DFT results

With HSE, we obtain for a C atom (bonded to 3 Si at 1.88 Å; 0.0 Å from the defect's centre; 0.4 Å into the amorphous SiO2 from the interface at the Si face (0001) of 4H-SiC) at a C dangling bond (backed by three Si, a C adatom on the hollow site) (charge -1; 0.4 Å into the amorphous SiO2 from the interface at the Si face (0001) of 4H-SiC) in a stack of model 4 of the polar SiO<sub>2</sub>/4H-SiC interfaces (remark: one small model of the interface) a ground-state C partial charge from intrinsic atomic orbitals of -1.02 e.
With DD-PBE0 on HSE06 geometries, we obtain for a Fe<sub>i</sub> center in silicon (charge 0, spin 1, about Td symmetry, nucleus: Fe with 10 Si at 2.39 to 2.74 Å, part of the defect and with the most spin) a N↑ − N↓ in the atom's Voronoi cell of 2.061 electrons.